## Al3B2As5 (Cm)
HSE results
calculated largest gap near EF: 1.383 eV
calculated E_LUMO − E_HOMO: 1.383 eV

## ordered Cd0.75Zn0.25S0.5Te0.5 (P3m1, trigonal), neutral cadmium-on-tellurium antisite defect (Cd(Te)) (next to 4 Cd), 32-atom cell
GGA-PBEsol results
calculated largest gap near EF: 0.427 eV
calculated E_LUMO − E_HOMO: 0.000 eV

## Ag2O3 (Fdd2, orthorhombic)
HSE results
calculated largest gap near EF: 1.858 eV
calculated E_LUMO − E_HOMO: 1.858 eV

## In2Al4P5Sb (P3m1, trigonal)
HSE results
calculated largest gap near EF: 1.000 eV
calculated E_LUMO − E_HOMO: 1.000 eV